- polar orthorhombic (space group No. 29) Hf₀.₅Zr₀.₅O₂ co-substituted with La (6.25% of cation sites) and Ga (6.25% of cation sites) plus compensating O-site vacancies (3.12% of O sites), stress-free, one quasi-random Hf14Zr14La2Ga2O62 cell, lowest unconstrained path found for polarization reversal in 32 formula units: r2SCAN meta-GGA (remark: not checked against measurements; the path passes a structure below both polar states) ferroelectric switching barrier 7.3 meV per formula unit
- bare tungsten(110), Mo(C6H6)2 adsorbed on a full inhibitor layer of acetic acid (bound by AcOH → C2H3O2* + ½ H2; 7.4 per nm²), less one molecule per cell,, 1.48 nm² cell: r2SCAN+rVV10 shortest carbon–hydrogen distance, from the molecule to an inhibitor 2.90 Å, precursor Mo height relative to the top of the undisturbed layer (highest heavy atom) 4.8 Å, net molecular charge in the adsorbed state (Bader partitioning) 0.01 e
- atomic F on the Si-terminated C54-TiSi2(111) surface, axes a < b < c, the most weakly bound atom of an adsorbed layer of 10.3 F atoms/nm² (7 per cell), with the others left on the surface, most stable site: rev-vdW-DF2 (remark: the clean surface is partly reconstructed; the layer reconstructs the surface, and other reconstructions may be lower) F height above the topmost atoms of the clean surface 0.90 Å, d_min(F–Si) 1.72 Å, d_min(F–Ti) 2.16 Å, d(F–F) to the nearest other atom of the adlayer 2.51 Å, net charge on fluorine (Bader partitioning) -0.84 e
- perovskite-phase PbTiO₃, (001) film at +2% biaxial strain, space group Amm2, pseudocubic axes a ≤ b: DFT (PBEsol) (remark: not checked against measurements; the cell is polar, so this may be a frozen ferroelectric's response) point-charge polarization with formal ionic charges 54.6 μC cm⁻²
- Ru_W defect 3.1 Å beneath the Si-terminated surface of tetragonal WSi₂(112): rev-vdW-DF2 Ru height above the topmost atoms of the clean surface -3.20 Å, deviation of the ruthenium atom from the regular lattice position 0.07 Å, d_min(Ru–Si) 2.54 Å, net charge on ruthenium (Bader partitioning) -0.65 e, maximum host-atom displacement 0.18 Å
- trimolybdenum silicide (Mo₃Si) in Pm3̄n, bound O–vacancy pair, with the vacancy on the Mo site,, O next to 1 Si and 2 Mo, including the vacancy's formation, O taken from H2O with release of H2, removed Mo referred to the pure element: PBEsol on rescaled r2SCAN geometries (remark: not checked against measurements) solution energy without ZPE correction 3.41 eV, solution energy E_sol with r²SCAN ZPE 3.19 eV
- BCl3 adsorbed on Rh(111): rev-vdW-DF2 (remark: this method missed its lab check) adsorbate binding energy (negative = attractive) -1.41 eV, ΔE_form with HCl, BH₃ and H₂ gases as the energy reference -3.82 eV
- nickel monosilicide (NiSi) in Pnma, free-standing (001) slab, 0.84 nm thick,, 12 atomic layers, both faces Si-terminated and cut 0.59 Å above the next Ni layer, with 5.9 N atoms/nm² adsorbed in an ordered layer on the top face, 300 K, current along [010], by projection on atomic spheres: r2SCAN meta-GGA relative contribution of atomic layer 6 from the top (nickel) to the ballistic conductance 9.8 %, relative contribution of atomic layer 7 from the top (nickel) to the ballistic conductance 8.7 %, relative contribution of atomic layer 8 from the top (silicon) to the ballistic conductance 2.6 %, relative contribution of atomic layer 9 from the top (silicon) to the ballistic conductance 2.2 %, relative contribution of atomic layer 10 from the top (nickel) to the ballistic conductance 8.9 %, relative contribution of atomic layer 11 from the top (nickel) to the ballistic conductance 11.4 %
- interstitial H in amorphous In-Ga-Zn oxide (In:Ga:Zn = 10:1:1), 177-atom sample no. 1, Fermi level at the conduction band minimum, against ½H2: HSE06 (relaxed in HSE06) (remark: a learned potential made the glass; not checked against measurements) ΔEf of the most stable configuration among the sites, q = +1 -1.85 eV, formation energy at the energetically preferred site for net charge -1, taking only the hydride form for the -1 state 0.87 eV
- gas-phase reaction TiCp(OMe)3 + H2 → TiH(OMe)3 + CpH: ωB97M(2)//PBE0-D3(BJ) (remark: not checked against measurements) HTS − ΣH(separated reactants) at 298 K, one step 207.9 kJ/mol
- pristine Mo(110) compared to a-SiO₂ with a surface OH density of 4.1 per nm², initial uptake of MoCl5 after the inhibitor aniline (100 Pa; a full layer wherever it stays), precursor at 10 Pa: transition-state theory on optB88-vdW//r2SCAN+rVV10 (no better than guessing on published processes) (remark: r2SCAN+rVV10 missed its lab check on sticking probabilities; first steps on ideal surfaces, not a film's selectivity; one patch of a glass that a learned potential made; the slab has a lower form; this approach missed its lab check on selectivity; uptake on SiO2 may be too low) log10 of the uptake rate ratio of Mo(110) to SiO₂ at 250 °C 0.0, log10 of the uptake rate ratio of Mo(110) to SiO₂ at 550 °C -1.0
- amorphous SiO₂ surface with OH at an areal density of 4.1 nm⁻², surface O atom (bonded to Si, and to B of the adsorbate; 0.8 Å below the adsorbate-free surface's top heavy atom; one of 2 alike) beside the adsorbed product of the step O-H* + O-BCl2* → (O)2BCl* + HCl (earlier: BCl3 binds at O-H and loses Cl as HCl), coverage 0.69 per nm²: HSE06 ΔSCF on r2SCAN+rVV10 geometries (remark: its lab check passed, but had no case like this; one small patch, and a learned potential made the glass; the surface is metastable, as it has a lower form; the product may have lower forms) O 1s core-electron binding energy (CEBE) from the adsorbate-free substrate's vacuum level on a scale anchored to one measured line 538.42 eV, O 1s core-level shift with respect to the substrate line 0.25 eV
- the gas-phase dissociative ionization e⁻ + SiH2(NHMe2) → SiH2 + HNMe2⁺ + 2 e⁻: ωB97M-V//ωB97X-D3(BJ) (remark: not checked against measurements) thermochemical threshold Eth(0 K) 9.57 eV
- gaseous Al(CH3CH(CH2)CH3)2(hfac), hfac: hexafluoroacetylacetonate: PBE0-D3(BJ) μ 0.93 D, HOMO eigenvalue -6.91 eV, calculated E_LUMO − E_HOMO 3.49 eV, zero-point vibrational energy (ZPVE) 817.3 kJ/mol, standard-state entropy at 298 K 696 J/(mol K)
- F-43m GaAs containing 8.1×10²⁰ cm⁻³ of Mg_Ga defects (3.7% of Ga sites), periodic array of neutral dopants, at the undoped r2SCAN lattice, no spin-orbit coupling: TASK on r2SCAN geometries (remark: the same calculation in HSE06 missed its lab check) increase in the optical gap ΔEg,opt (undoped host, rigid bands, equal hole density) 0.465 eV, optical effective mass of the undoped host at the same hole concentration in the rigid-band approximation 0.404 m_0, unscreened plasma energy Ep for an equal density of holes in the frozen band structure of the undoped crystal 1.67 eV
- HF adsorbed on β-Si3N4(0001) with 6.0 F and 6.0 NH per nm², coverage 0.67 per nm², intact: rev-vdW-DF2//r2SCAN+rVV10 (remark: not checked against measurements) electronic adsorption energy ΔE_ads, exothermic negative -0.31 eV
- gaseous GaBr3(CO)⁻, doublet, anion of: tribromo(carbonyl)gallium: ωB97X-D3(BJ) θ_max(Br–Ga–C) 114 degrees
- gas-phase reaction GaF3(SMe2) → GaF3 + Me2S: a collision-limit estimate on r2SCAN-D4//PBE0-D3(BJ) (remark: not checked against measurements) log10 of an upper bound on the high-pressure rate constant in s⁻¹ at 200 °C 2.6, log10 of an upper bound on the high-pressure rate constant in s⁻¹ at 300 °C 5.2, log10 of an upper bound on the high-pressure rate constant in s⁻¹ at 400 °C 7.0
- hydroxylated hexagonal La₂O₃(0001) surface with 10.0 OH/nm², reaction O-HfCl3* + H2O → O-HfCl2(OH)* + HCl (co-reactant's ligand exchange; following O-H* + HfCl4 → O-HfCl3* + HCl; the grafted Hf is bonded to one O and two OH of the surface), 1.20 nm² cell: rev-vdW-DF2//r2SCAN+rVV10 (remark: r2SCAN+rVV10 missed its lab check on barriers; a higher saddle may lie on the way; a lower path may exist; the barrier may be largely the molecule's release from another site) Ea (relative to the adsorbed state) 1.54 eV, ETS relative to separated reactants 0.67 eV, ΔE‡_rev (referenced to an intermediate) 1.17 eV
- a-Al₂O₃ slab with 7.2 surface OH per nm², reaction OH* + OctPO3H2 → C8H18O3P* + H2O (OctPO3H2 = octylphosphonic acid), 2.22 nm² cell, gas at 10 Pa: transition-state theory on r2SCAN+rVV10 (remark: this method missed its lab check on sticking probabilities; no saddle was found; one patch of a glass that a learned potential made; the path is probably at a poor site; the slab has a lower form; with estimated vibrations) log10 of the reactive sticking probability at 250 °C 0.0
- one copper atom substituting for nickel in the uppermost plane of the nickel-terminated (100) face of delta-Ni₂Si, axes b < a < c: rev-vdW-DF2 (remark: this method missed its lab check on pure metals; the clean slab may be magnetic) E_f(Cu_Ni) vs. solid Cu and FM bulk Ni 0.14 eV
- amorphous In-Ga-Zn oxide (In:Ga:Zn = 1:2:1), O atom (neighbours Ga at 1.80 Å (which has 4 O), Ga at 1.87 Å (4 O), Ga at 1.91 Å (5 O)), defect-free, quenched sample 1: r2SCAN meta-GGA (remark: not checked against measurements; a learned potential made the glass) initial-state O 1s core-level binding energy shift relative to the O average in the defect-free film 0.66 eV
- atomic Al adsorbed on Al-terminated RuAl(100), 1.07 nm² cell: RPBE//rev-vdW-DF2 (remark: not checked against measurements; lies above a mixture of thinner and denser layers in rev-vdW-DF2) average formation energy per adsorbate with respect to solid Al, 3.7 adsorbates/nm² 0.18 eV, average formation energy per adsorbate with respect to solid Al, 5.6 adsorbates/nm² 0.14 eV, average formation energy per adsorbate with respect to solid Al, 7.4 adsorbates/nm² 0.10 eV, average formation energy per adsorbate with respect to solid Al, 9.3 adsorbates/nm² 0.10 eV, average formation energy per adsorbate with respect to solid Al, 11.2 adsorbates/nm² 0.08 eV
- gaseous AlH3, name: aluminium trihydride: ωB97M-V//ωB97X-D3(BJ) H 1s contribution to the hole orbital after ionisation without geometry relaxation 71 %, Al 3p contribution to the hole orbital after ionisation without geometry relaxation 25 %, hole-orbital weight outside the occupied free-atom shells (vertical ionization) 4 %, RMS radius of the vertically ionized orbital 1.6 Å
- the gas-phase dissociation Y(OH)⁺ → Y + OH⁺: ωB97M-V//ωB97X-D3(BJ) (remark: not checked against measurements; an atom's spin-orbit lowering may be too small) 0 K dissociation energy 12.37 eV
- wurtzite GaN in P63mc, As on N's site next to a vacancy of N, charge 0, spin 1/2, about Cs symmetry, nucleus: Ga with 4 N at 1.94 to 1.95 Å, 3.2 Å from the atom with the most spin, mean of 2 alike: PBEsol on HSE06 geometries (remark: the isotropic part lacks core polarization) Fermi contact term for ⁶⁹Ga 54.2 MHz, dipolar hyperfine coupling T(⁶⁹Ga) (A∥ = A_iso + 2T) 2.21 MHz
- amorphous oxide with a metal composition of In:Ga:Zn = 4:2:3, O atom (bonded to 2 In and 2 Zn at 1.98 to 2.25 Å), defect-free, quenched sample 6: r2SCAN with semicore states (remark: such values missed their lab check; a learned potential made the glass) ¹⁷O quadrupolar coupling constant C_Q 2.48 MHz
- amorphous InGaZnO4 (cooled at 270 K/ps), Ga atom (bonded to 5 O; 3.73 Å from the defect) at an O vacancy (charge 0; the missing O was bonded to 1 Ga and 2 Zn; nearest metals Ga at 1.5 Å, Zn at 1.7 Å, Zn at 1.9 Å, Ga at 2.7 Å and Ga at 2.7 Å): r2SCAN meta-GGA (remark: such values missed their lab check; a learned potential made the glass; includes a lasting rearrangement of the glass) ⁷¹Ga quadrupole coupling C_Q (eQV_zz/h) 20.3 MHz, EFG asymmetry parameter η 0.27
- gaseous SiF2(NH2), name: amidodifluorosilicon: ωB97M-V//ωB97X-D3(BJ) (remark: not checked against measurements) ionization energy without geometry relaxation 8.79 eV, adiabatic IP 7.43 eV, EA_v 1.00 eV, adiabatic electron affinity (EA_a) 1.82 eV, vertical electron detachment energy of the anion 2.61 eV
- slab model of the orthorhombic Pca21 ZrO₂ (101) surface (free-standing, 8 cation layers), polar axis c, at +1.5% biaxial strain, bare: r2SCAN+rVV10 (remark: not checked against measurements; it may have no barrier to the lower form; only metastable) cation interlayer distance d_7,8, counted from the positive polar face 1.472 Å
- an isolated pair of neutral Ca and Y atoms, lowest electronic state found, spin-unrestricted: scalar-relativistic LDA (remark: unlike r2SCAN's) twice the total spin projection (2S_z) at 0.7 Å 1, twice the total spin projection (2S_z) at 0.8 Å 1, twice the total spin projection (2S_z) at 2 Å 1, twice the total spin projection (2S_z) at 2.6 Å 3, twice the total spin projection (2S_z) at 2.8 Å 3
- Nb(110) with 3.3×10¹⁴ F/cm² on its terrace, etch step *NbO + *F → NbOF(g) (the Nb is an adatom, and takes F from the terrace), 1.23 nm² cell: transition-state theory on RPBE//r2SCAN+rVV10 (remark: not checked against measurements; its electronic state is in doubt; the products lie above the transition state) log10 of the barrier-crossing rate constant in s⁻¹ at 25 °C 4.8, log10 of the barrier-crossing rate constant in s⁻¹ at 250 °C 8.4, log10 of the barrier-crossing rate constant in s⁻¹ at 600 °C 10.3